Relaxed structures from a DFT study of N on O's site near the interface of amorphous HfO2 on amorphous InGaZn4O7

They can include metastable forms and reference structures, such as a clean host or a free molecule. Learned potentials proposed many of the starting structures, and made any amorphous part.

A periodic cell (Ga11Hf40In11NO156Zn44, charge +2, net moment 1 μB), relaxed in r2SCAN:
263
Lattice="11 0 0 0 11 0 0 0 26.5684" pbc="T T T"
O 4.394 8.639 0.178
O 10.962 7.116 0.561
O 2.952 6.517 0.694
In 1.399 2.526 0.853
O 6.799 8.972 0.887
O 9.742 9.487 0.867
Zn 7.377 7.101 1.115
Zn 0.162 10.784 1.06
O 6.158 5.587 1.35
Zn 6 1.785 1.394
O 1.315 4.485 1.49
Zn 2.852 8.368 1.493
O 5.193 10.991 1.525
O 1.869 9.979 1.574
In 8.033 10.491 1.592
Zn 3.355 0.102 1.997
O 10.828 1.568 2.027
Zn 4.421 6.074 2.009
Zn 10.169 7.909 2.19
O 7.782 1.402 2.384
O 2.612 1.835 2.467
O 5.379 3.228 2.503
Zn 5.599 9.079 2.466
O 8.868 4.118 2.674
Zn 6.892 4.371 2.713
Ga 9.279 2.362 2.807
O 8.422 7.257 2.783
O 4.224 7.868 2.938
Zn 1.463 5.192 3.232
O 3.457 5.437 3.613
O 0.1 6.512 3.646
O 7.066 9.926 3.556
Zn 0.971 1.851 3.721
In 3.731 3.231 3.698
O 10.252 9.182 3.91
N 4.006 10.634 3.989
In 9.02 5.71 4.127
Zn 5.898 0.286 4.311
O 1.729 3.53 4.427
O 9.964 1.885 4.527
Zn 8.233 8.72 4.518
O 7.059 4.874 4.621
O 2.167 8.353 4.571
Ga 3.581 7.017 4.689
Zn 10.143 10.945 4.74
Ga 0.378 7.951 4.774
O 5.025 2.039 4.976
O 1.248 0.31 5.094
Ga 2.66 10.021 5.198
Zn 6.362 3.351 5.498
O 8.266 7.189 5.671
O 5.051 7.383 5.727
Zn 1.044 4.698 5.911
O 10.044 4.969 5.854
Zn 9.558 3.081 6.123
Zn 6.517 6.137 6.113
O 8.875 10.358 6.089
O 2.398 6.107 6.235
O 6.01 10.85 6.312
Ga 1.171 1.376 6.649
O 0.086 7.933 6.578
Zn 4.677 1.297 6.743
O 7.763 2.411 6.708
Zn 5.373 8.991 6.746
Ga 7.688 0.496 6.926
O 0.466 3.027 6.921
O 5.327 4.481 6.861
O 3.296 9.5 6.874
In 9.452 6.582 7.337
O 2.85 1.13 7.367
Zn 10.212 9.574 7.39
Zn 3.704 5.299 7.494
Zn 1.965 7.661 7.575
O 0.044 0.349 7.685
O 7.6 5.533 7.954
O 6.343 8.357 8.342
In 6.559 3.662 8.427
O 5.223 2.013 8.475
Ga 2.664 10.477 8.463
O 7.681 0.275 8.733
Zn 0.64 3.9 8.728
O 10.686 5.585 8.726
O 9.394 8.395 8.749
O 3.467 6.915 8.833
O 1.417 9.134 8.796
O 2.604 4.162 8.873
Zn 3.316 2.373 9.198
Ga 0.223 0.945 9.434
Zn 4.631 8.364 9.446
Zn 5.736 0.559 9.63
In 6.737 6.47 9.609
O 4.188 10.259 9.584
O 2.033 0.799 9.805
O 10.67 2.618 9.815
In 7.706 9.357 9.799
O 5.335 4.905 10.007
In 10.944 8.961 10.322
Zn 8.269 1.369 10.418
O 7.363 3.133 10.399
In 3.278 5.525 10.447
O 10.085 10.895 10.369
Ga 10.287 5.932 10.465
O 8.432 6.133 10.87
O 6.048 8.01 10.85
O 4.079 2.105 11.022
O 0.561 7.122 11.047
O 6.906 -0.001 11.088
Zn 5.573 3.369 11.361
In 3.319 0.001 11.52
O 8.942 8.878 11.499
Zn 8.418 4.281 11.634
O 10.419 4.571 11.724
Zn 10.776 2.647 11.776
O 1.574 9.812 11.906
O 2.289 4.6 12.074
O 3.708 6.905 12.082
Zn 2.066 7.974 12.165
Zn 9.407 10.646 12.24
O 9.084 1.619 12.282
Zn 2.755 2.678 12.401
Zn 8.295 7.396 12.543
Ga 5.162 7.963 12.568
O 4.702 9.754 12.575
Zn 6.371 10.792 12.935
O 1.021 1.844 12.98
Zn 0.571 5.458 13.068
O 5.143 4.024 13.157
O 3.711 0.965 13.446
O 6.539 7.035 13.41
O 8.182 4.121 13.562
Zn 3.49 5.142 13.6
Zn 1.036 10.894 13.689
O 6.541 1.624 13.774
Ga 8.269 2.288 13.849
O 1.382 7.136 13.765
O 9.543 6.682 13.877
O 10.205 9.996 13.872
Zn 6.48 5.095 13.977
Zn 10.739 8.144 14.308
O 7.152 9.596 14.277
O 2.962 3.231 14.408
O 10.94 4.291 14.641
Zn 4.071 10.28 14.588
Hf 4.811 2.248 14.672
O 4.509 8.225 14.713
O 2.174 9.754 14.877
Hf 1.147 2.718 14.993
O 9.304 1.539 15.173
Hf 9.284 5.278 15.337
O 3.113 5.782 15.422
Hf 2.568 7.737 15.403
Hf 8.731 10.345 15.357
Hf 6.499 7.854 15.51
O 0.968 0.888 15.621
O 7.262 5.909 15.611
O 4.758 0.696 16.011
O 5.129 3.785 16.029
O 0.629 7.97 16.143
O 8.456 8.363 16.11
O 8.208 3.782 16.24
O 7.527 0.476 16.543
O 10.227 10.029 16.625
O 1.848 3.334 16.83
Hf 1.295 10.286 16.858
O 5.367 6.554 17.019
O 5.861 9.098 17.002
Hf 3.408 4.652 17.09
O 9.81 6.036 17.134
Hf 8.741 2.075 17.201
O 2.887 8.766 17.187
Hf 6.603 4.723 17.369
Hf 10.07 8.049 17.437
Hf 5.835 0.06 17.648
O 1.935 0.69 18.097
O 10.255 3.523 18.078
Hf 4.457 7.921 18.181
O 10.139 1.043 18.317
O 7.246 2.849 18.32
O 2.967 6.209 18.326
Hf 0.914 2.305 18.518
O 4.887 4.252 18.498
O 0.311 9.383 18.637
O 7.687 5.823 18.774
O 8.752 8.641 18.938
O 7.482 0.251 19.009
O 4.726 9.869 18.969
O 5.094 1.481 19.218
Hf 9.574 5.099 19.194
O 2.307 3.77 19.275
O 0.29 6.824 19.362
Hf 9.352 10.594 19.558
O 5.62 7.395 19.829
Hf 4.182 3.217 20.081
Hf 1.858 5.659 20.085
Hf 7.197 1.959 20.266
Hf 7.651 7.625 20.272
O 8.631 3.611 20.395
Hf 1.055 8.74 20.351
O 0.614 1.979 20.533
O 2.751 7.562 20.625
O 2.389 10.283 20.554
Hf 4.351 10.95 20.557
O 10.936 4.651 20.761
O 8.955 1.094 20.87
O 8.963 6.363 20.992
O 5.904 3.377 21.119
O 10.869 10.319 21.055
O 3.321 1.646 21.186
O 3.614 5.028 21.191
O 8.334 9.494 21.308
O 6.162 0.5 21.441
Hf 9.994 2.712 21.574
Hf 4.682 7.348 21.655
Hf 1.574 0.682 21.812
O 4.71 9.413 21.893
O 10.958 7.967 22.072
O 6.705 7.937 22.153
O 1.415 5.931 22.329
Hf 10.256 5.864 22.469
O 5.75 5.851 22.677
Hf 6.61 9.99 22.672
O 7.89 2.518 22.757
Hf 9.877 9.813 22.831
O 10.86 1.149 22.975
O 1.812 3.3 23.042
Hf 6.532 4.027 22.952
O 1.646 9.72 23.006
O 10.342 3.91 23.216
Hf 3.026 4.743 23.157
O 3.564 7.232 23.369
O 8.27 5.389 23.531
Hf 1.542 7.712 23.459
O 4.644 3.466 23.641
O 8.28 10.822 23.606
O 2.393 0.986 23.769
O 8.849 8.194 23.767
Hf 7.106 7.048 24.092
O 5.722 0.595 24.268
Hf 0.583 2.481 24.475
O 10.994 6.695 24.5
O 6.049 8.868 24.506
Hf 7.763 1.454 24.651
O 10.788 9.633 24.725
Hf 4.034 1.857 24.795
Zn 9.145 4.097 24.879
O 2.512 5.652 24.921
O 7.126 3.515 25.037
Hf 1.826 10.427 24.981
O 9.53 2.139 25.139
O 5.597 6.125 25.281
O 2.172 8.427 25.281
Hf 3.913 7.183 25.498
Hf 9.858 8.065 25.642
O 2.452 2.85 25.654
O 3.653 0.039 25.805
O 0.029 4.076 25.763
O 8.187 6.984 25.916
O 0.798 0.86 26.045
Hf 5.569 10.174 26.044
O 5.207 2.648 26.35
Zn 5.91 4.472 26.302
O 7.269 0.414 26.369
Hf 1.11 5.646 26.421

A periodic cell (Ga11Hf40In11NO156Zn44, charge +3), relaxed in r2SCAN:
263
Lattice="11 0 0 0 11 0 0 0 26.5684" pbc="T T T"
O 4.411 8.727 0.387
O 0.181 7.27 0.613
O 3.058 6.556 0.677
O 6.931 8.999 0.656
In 1.271 2.619 0.827
O 9.71 9.51 0.865
Zn 2.376 8.365 0.967
Zn 0.089 10.851 0.981
Zn 7.409 7.077 1.056
O 6.137 5.626 1.322
Zn 3.266 0.211 1.421
Zn 5.867 1.925 1.437
O 1.447 4.564 1.466
O 1.762 10.019 1.513
In 8.015 10.578 1.544
O 5.186 0.072 1.575
Zn 4.276 5.582 1.894
O 10.697 1.608 1.975
Zn 5.598 9.099 2.037
Zn 10.172 7.932 2.2
O 2.514 1.769 2.386
O 5.094 3.512 2.42
O 7.612 1.461 2.454
O 8.79 4.115 2.659
Zn 6.811 4.419 2.706
O 8.425 7.225 2.741
Ga 9.174 2.361 2.831
Zn 1.405 5.218 3.222
O 7.083 9.863 3.396
O 4.293 8.955 3.521
Zn 0.898 1.746 3.647
O 3.357 5.581 3.643
In 3.59 3.11 3.707
O 0.014 6.445 3.702
O 10.242 9.127 3.923
In 8.949 5.668 4.129
N 4.151 10.054 4.064
Zn 5.944 0.247 4.154
O 1.632 3.479 4.37
Zn 8.159 8.636 4.414
O 9.917 1.818 4.51
O 6.988 4.795 4.623
O 2.108 8.204 4.696
Zn 10.076 10.883 4.74
Ga 0.291 7.878 4.829
O 4.962 1.923 4.866
O 1.259 0.25 5.069
Ga 3.326 6.765 5.088
Ga 2.565 9.901 5.282
Zn 6.258 3.266 5.476
O 8.169 7.143 5.636
O 4.953 7.321 5.688
Zn 0.897 4.569 5.884
O 9.928 4.891 5.874
Zn 9.466 2.993 6.128
Zn 6.434 6.069 6.091
O 8.838 10.296 6.091
O 5.983 10.768 6.192
O 2.26 5.897 6.404
Ga 1.134 1.313 6.64
O 10.981 7.834 6.624
Zn 4.623 1.153 6.682
O 7.679 2.333 6.679
Zn 5.337 8.929 6.745
Ga 7.618 0.412 6.902
O 0.378 2.943 6.923
O 5.265 4.426 6.85
O 3.363 9.571 6.896
In 9.347 6.531 7.335
O 2.806 1.125 7.366
Zn 10.132 9.515 7.428
Zn 3.664 5.137 7.643
O 0.022 0.269 7.67
Zn 1.566 7.285 7.942
O 7.569 5.448 7.95
O 6.261 8.253 8.323
O 5.189 1.919 8.409
In 6.518 3.571 8.407
Ga 2.608 10.382 8.479
O 7.599 0.183 8.706
Zn 0.612 3.869 8.722
O 10.851 5.695 8.673
O 9.316 8.327 8.772
O 1.334 9.049 8.807
O 2.562 4.065 8.947
O 3.344 6.812 8.892
Zn 3.285 2.266 9.171
Ga 0.181 0.912 9.411
Zn 4.556 8.268 9.445
Zn 5.681 0.493 9.619
In 6.709 6.401 9.608
O 4.137 10.173 9.6
O 1.984 0.712 9.791
O 10.64 2.592 9.787
In 7.637 9.292 9.816
O 5.301 4.837 9.974
Zn 8.232 1.307 10.411
O 7.344 3.082 10.374
Ga 10.303 5.925 10.434
In 10.896 8.967 10.389
O 10.017 10.892 10.352
In 3.269 5.441 10.524
O 8.444 6.095 10.821
O 6.022 7.956 10.834
O 4.066 2.041 10.992
O 0.546 7.115 11.057
O 6.868 10.963 11.083
Zn 5.566 3.298 11.362
O 8.915 8.863 11.51
In 3.3 10.951 11.528
Zn 8.424 4.239 11.603
O 10.427 4.547 11.672
Zn 10.769 2.617 11.76
O 1.543 9.777 11.908
O 2.265 4.551 12.121
O 3.703 6.876 12.092
Zn 2.063 7.944 12.178
O 9.067 1.608 12.273
Zn 9.362 10.639 12.257
Zn 2.759 2.626 12.41
Zn 8.305 7.357 12.541
Ga 5.156 7.934 12.581
O 4.695 9.722 12.576
Zn 6.353 10.781 12.945
O 1.01 1.815 12.967
O 5.132 4.003 13.137
Zn 0.527 5.45 13.074
O 3.72 0.945 13.432
O 6.551 7.017 13.401
O 8.179 4.113 13.531
Zn 3.475 5.099 13.634
Zn 1.025 10.872 13.699
O 6.542 1.617 13.767
O 1.384 7.115 13.78
Ga 8.271 2.286 13.852
O 9.571 6.656 13.856
O 10.198 9.978 13.865
Zn 6.48 5.075 13.959
Zn 10.747 8.132 14.322
O 7.154 9.592 14.279
O 2.957 3.194 14.419
O 10.922 4.269 14.632
Zn 4.074 10.262 14.596
Hf 4.813 2.23 14.676
O 4.519 8.201 14.712
O 2.183 9.732 14.871
Hf 1.131 2.696 14.983
O 9.323 1.536 15.164
Hf 9.289 5.278 15.348
O 3.114 5.763 15.433
Hf 2.575 7.721 15.417
Hf 8.738 10.338 15.358
Hf 6.503 7.845 15.516
O 0.983 0.864 15.608
O 7.269 5.898 15.595
O 4.763 0.68 16.007
O 5.123 3.772 16.02
O 8.475 8.351 16.1
O 8.216 3.772 16.221
O 0.643 7.971 16.16
O 7.539 0.482 16.534
O 10.239 10.029 16.625
O 1.828 3.323 16.818
Hf 1.314 10.286 16.866
O 5.392 6.572 17.02
O 5.88 9.105 17.003
Hf 3.403 4.62 17.088
O 9.834 6.046 17.138
Hf 8.752 2.076 17.199
O 2.908 8.774 17.188
Hf 6.61 4.727 17.362
Hf 10.078 8.065 17.442
Hf 5.856 0.066 17.644
O 1.949 0.703 18.093
O 10.26 3.528 18.076
Hf 4.474 7.931 18.191
O 10.166 1.052 18.303
O 7.267 2.862 18.32
O 2.981 6.212 18.294
Hf 0.925 2.318 18.516
O 4.898 4.261 18.487
O 7.695 5.806 18.744
O 0.317 9.412 18.658
O 8.755 8.678 18.93
O 7.511 0.274 19.004
O 4.738 9.886 18.961
O 5.113 1.501 19.212
O 2.332 3.792 19.247
Hf 9.566 5.111 19.175
O 0.338 6.877 19.392
Hf 9.387 10.618 19.551
O 5.669 7.442 19.839
Hf 1.909 5.696 20.047
Hf 4.206 3.236 20.078
Hf 7.22 1.983 20.269
Hf 7.679 7.705 20.303
O 8.648 3.643 20.395
Hf 1.071 8.752 20.367
O 0.629 2.007 20.541
O 2.401 10.306 20.545
Hf 4.357 10.98 20.535
O 2.813 7.6 20.558
O 10.958 4.679 20.76
O 8.989 1.116 20.858
O 9.016 6.423 20.919
O 5.922 3.404 21.112
O 10.891 10.336 21.074
O 3.332 1.673 21.178
O 3.636 5.063 21.17
O 8.364 9.522 21.324
O 6.179 0.522 21.431
Hf 10 2.738 21.577
Hf 4.701 7.407 21.652
Hf 1.595 0.704 21.802
O 4.72 9.463 21.883
O 10.947 8.007 22.146
O 6.722 8 22.204
O 1.456 6.018 22.331
Hf 10.299 5.886 22.39
O 7.913 2.543 22.702
O 5.728 5.895 22.689
Hf 6.566 10.07 22.712
Hf 9.855 9.896 22.841
Hf 6.597 4.09 22.929
O 10.882 1.165 22.976
O 1.716 9.743 23.015
O 1.859 3.401 23.056
Hf 3.095 4.824 23.141
O 10.357 3.951 23.229
O 8.315 5.523 23.38
O 3.584 7.346 23.364
Hf 1.55 7.753 23.518
O 8.262 10.904 23.599
O 4.693 3.525 23.651
O 2.399 1.053 23.774
O 8.788 8.346 23.9
Hf 7.155 7.057 24.086
O 5.69 0.551 24.253
Hf 0.594 2.547 24.444
Hf 7.816 1.584 24.641
O 0.039 6.736 24.592
O 5.822 8.8 24.573
O 10.849 9.637 24.725
Hf 4.032 1.994 24.848
Zn 9.182 4.221 24.916
O 2.607 5.787 24.908
Hf 1.813 10.51 24.95
O 7.231 3.647 24.956
O 9.577 2.156 25.122
O 5.659 6.153 25.297
O 2.269 8.522 25.356
Hf 4.09 7.329 25.461
O 2.413 2.942 25.652
Hf 9.868 8.108 25.682
O 0.036 4.132 25.815
O 3.626 0.128 25.898
O 8.31 6.845 25.911
O 0.797 0.932 26.027
Hf 5.603 10.285 25.99
Zn 5.968 4.441 26.241
O 7.273 0.498 26.338
O 5.165 2.644 26.353
Hf 1.182 5.699 26.357

A periodic cell (Ga11Hf40In11NO156Zn44, charge +1), relaxed in r2SCAN:
263
Lattice="11 0 0 0 11 0 0 0 26.5684" pbc="T T T"
O 4.489 8.7 0.196
O 0.018 7.179 0.609
O 3.063 6.576 0.74
In 1.391 2.593 0.84
O 6.921 9.002 0.757
O 9.71 9.533 0.92
O 1.885 10.093 1.037
Zn 0.082 10.871 0.967
Zn 7.377 7.099 1.057
O 6.163 5.595 1.294
Zn 2.834 8.466 1.349
O 5.236 0.087 1.429
Zn 5.822 1.94 1.44
O 1.445 4.556 1.472
In 7.986 10.615 1.564
Zn 4.304 5.536 1.884
Zn 3.326 0.123 1.966
O 10.762 1.624 1.997
Zn 10.113 7.939 2.194
Zn 5.627 9.123 2.162
O 7.665 1.549 2.308
O 2.528 1.837 2.476
O 5.088 3.523 2.452
O 8.822 4.149 2.66
Zn 6.839 4.396 2.687
Ga 9.212 2.389 2.778
O 8.375 7.233 2.776
O 4.016 8.776 3.099
Zn 1.384 5.229 3.222
O 7.061 9.929 3.477
O 3.362 5.564 3.636
Zn 0.889 1.8 3.699
O 10.99 6.452 3.711
N 3.839 10.179 3.708
In 3.589 3.18 3.782
O 10.218 9.138 3.933
In 8.941 5.675 4.14
Zn 5.601 10.963 4.287
O 1.607 3.539 4.414
Zn 8.12 8.632 4.409
O 9.879 1.84 4.498
O 6.987 4.775 4.626
O 2.062 8.188 4.712
Zn 10.053 10.903 4.729
Ga 0.258 7.888 4.838
O 4.898 1.925 4.913
Ga 3.354 6.829 5.003
O 1.222 0.264 5.071
Ga 2.636 9.917 5.13
Zn 6.25 3.233 5.451
O 8.166 7.147 5.654
O 4.943 7.295 5.753
Zn 0.889 4.606 5.927
O 9.918 4.897 5.891
Zn 9.452 2.996 6.112
Zn 6.426 6.051 6.094
O 8.826 10.33 6.106
O 5.928 10.764 6.295
O 2.278 5.952 6.38
Ga 1.113 1.289 6.641
O 10.974 7.843 6.643
Zn 4.595 1.202 6.717
O 7.659 2.342 6.697
O 5.238 4.393 6.841
Zn 5.263 8.922 6.774
Ga 7.587 0.422 6.909
O 0.36 2.926 6.925
O 3.263 9.531 6.857
O 2.782 1.129 7.399
In 9.338 6.522 7.35
Zn 10.095 9.518 7.413
Zn 3.652 5.159 7.608
O 0.037 0.237 7.704
Zn 1.764 7.487 7.738
O 7.517 5.466 7.95
O 5.168 1.937 8.449
In 6.503 3.579 8.4
O 6.26 8.277 8.351
Ga 2.602 10.408 8.455
O 7.609 0.201 8.722
Zn 0.565 3.834 8.725
O 10.668 5.563 8.714
O 9.309 8.331 8.779
O 1.378 9.049 8.849
O 2.526 4.083 8.931
O 3.383 6.835 8.873
Zn 3.259 2.289 9.192
Ga 0.178 0.882 9.44
Zn 4.559 8.295 9.474
Zn 5.684 0.494 9.617
In 6.674 6.405 9.62
O 4.132 10.195 9.585
O 1.981 0.72 9.82
O 10.606 2.552 9.812
In 7.629 9.295 9.822
O 5.269 4.839 9.985
Zn 8.225 1.312 10.416
O 7.319 3.081 10.381
In 10.883 8.918 10.361
O 10.021 10.85 10.373
In 3.228 5.461 10.498
Ga 10.247 5.885 10.46
O 8.39 6.078 10.861
O 6.003 7.954 10.863
O 4.039 2.055 11.012
O 0.512 7.073 11.069
O 6.857 10.96 11.091
Zn 5.537 3.313 11.359
O 8.895 8.836 11.515
In 3.284 10.95 11.528
Zn 8.381 4.221 11.629
O 10.385 4.519 11.709
Zn 10.74 2.596 11.779
O 1.534 9.765 11.916
O 2.243 4.557 12.109
O 3.681 6.87 12.095
Zn 2.038 7.936 12.185
O 9.043 1.582 12.289
Zn 9.353 10.609 12.257
Zn 2.731 2.629 12.406
Zn 8.278 7.343 12.558
Ga 5.133 7.926 12.606
O 4.68 9.718 12.574
O 0.997 1.801 12.971
Zn 6.34 10.772 12.95
O 5.119 4.001 13.144
Zn 0.513 5.442 13.073
O 3.709 0.931 13.443
O 6.528 6.998 13.423
O 8.158 4.09 13.555
Zn 3.457 5.098 13.628
Zn 1.017 10.853 13.7
O 6.527 1.606 13.781
O 1.377 7.101 13.79
Ga 8.26 2.263 13.877
O 9.559 6.64 13.865
O 10.191 9.958 13.867
Zn 6.461 5.056 13.993
Zn 10.736 8.114 14.337
O 7.154 9.578 14.272
O 2.942 3.189 14.399
O 10.918 4.257 14.634
Zn 4.062 10.258 14.601
Hf 4.797 2.227 14.681
O 4.512 8.196 14.709
O 2.176 9.712 14.872
Hf 1.125 2.686 14.992
O 9.329 1.521 15.179
Hf 9.282 5.254 15.356
O 3.11 5.75 15.44
Hf 2.573 7.707 15.432
Hf 8.733 10.321 15.363
Hf 6.502 7.834 15.53
O 0.988 0.848 15.6
O 7.27 5.884 15.611
O 4.749 0.681 16.018
O 5.118 3.767 16.023
O 8.471 8.337 16.101
O 8.216 3.747 16.232
O 0.646 7.948 16.165
O 7.52 0.479 16.509
O 10.245 10.004 16.611
O 1.84 3.308 16.81
Hf 1.316 10.283 16.871
O 5.393 6.579 17.016
O 5.875 9.111 16.998
Hf 3.401 4.621 17.118
O 9.837 6.034 17.129
Hf 8.742 2.047 17.231
O 2.907 8.779 17.192
Hf 6.62 4.719 17.382
Hf 10.091 8.05 17.457
Hf 5.852 0.077 17.655
O 1.969 0.695 18.087
O 10.272 3.515 18.074
Hf 4.479 7.931 18.198
O 10.196 1.035 18.283
O 7.271 2.886 18.339
O 2.993 6.226 18.298
Hf 0.934 2.306 18.523
O 4.908 4.265 18.494
O 7.708 5.817 18.74
O 0.318 9.419 18.655
O 8.749 8.69 18.901
O 7.549 0.327 18.966
O 4.754 9.884 18.972
O 5.104 1.498 19.201
O 2.352 3.805 19.218
Hf 9.588 5.108 19.181
O 0.347 6.883 19.347
Hf 9.404 10.612 19.57
O 5.673 7.431 19.825
Hf 4.213 3.233 20.094
Hf 1.901 5.691 20.074
Hf 7.249 2.002 20.3
Hf 7.698 7.696 20.286
O 8.68 3.665 20.387
Hf 1.093 8.767 20.362
O 0.678 2.01 20.536
O 2.818 7.598 20.574
O 2.427 10.304 20.588
Hf 4.382 10.98 20.558
O 10.994 4.693 20.738
O 9.029 1.145 20.825
O 9.046 6.43 20.91
O 5.936 3.424 21.096
O 10.924 10.355 21.07
O 3.369 1.67 21.219
O 3.632 5.039 21.171
O 8.406 9.533 21.288
O 6.213 0.522 21.4
Hf 10.05 2.756 21.572
Hf 4.733 7.415 21.657
Hf 1.618 0.706 21.865
O 4.756 9.463 21.897
O 6.763 8.001 22.149
O 10.992 8.015 22.094
O 1.468 6 22.326
Hf 10.299 5.915 22.428
O 7.922 2.555 22.645
O 5.774 5.909 22.647
Hf 6.657 10.064 22.692
O 10.877 1.203 22.944
Hf 6.617 4.103 22.929
Hf 9.949 9.894 22.875
O 1.867 3.363 23.026
O 1.656 9.775 23.078
O 10.383 3.975 23.205
Hf 3.083 4.796 23.152
O 8.343 5.529 23.386
O 3.607 7.3 23.361
Hf 1.587 7.77 23.49
O 8.341 10.922 23.541
O 4.71 3.535 23.625
O 2.338 1.046 23.838
O 8.87 8.319 23.827
Hf 7.173 7.094 24.077
O 5.795 0.621 24.2
Hf 0.618 2.525 24.464
O 0.043 6.761 24.537
O 6.048 8.89 24.48
Hf 7.831 1.566 24.615
Hf 4.067 1.964 24.826
O 10.817 9.705 24.801
O 7.255 3.641 24.928
Zn 9.216 4.207 24.897
O 2.599 5.716 24.939
O 9.599 2.179 25.092
Hf 1.877 10.477 25.136
O 5.666 6.172 25.252
O 2.231 8.431 25.315
Hf 4.016 7.257 25.482
O 2.463 2.939 25.644
O 3.748 0.094 25.725
Hf 9.886 8.122 25.677
O 0.067 4.16 25.787
O 8.269 6.933 25.896
O 0.793 0.989 26.039
Hf 5.65 10.286 25.967
Zn 5.984 4.453 26.193
O 7.379 0.434 26.264
O 5.18 2.668 26.331
Hf 1.164 5.724 26.393
